Hf3Ru4Zn (R-3m), +2% biaxial strain in the (0001) plane by r²SCAN+D3(BJ)-ATM => average volume per atom 16.2 Å³/atom
MgPb₂Sn₂Te₅ (R3m) by PET-OMAD-S (machine-learned potential) => average volume per atom 30.9 Å³/atom
NbV₅ (P3̄m1) by MACE-MPA-0 (machine-learned potential) => average volume per atom 14.2 Å³/atom
CaZn (P4/mmm) by SevenNet-l3i5 (machine-learned potential) => average volume per atom 25.1 Å³/atom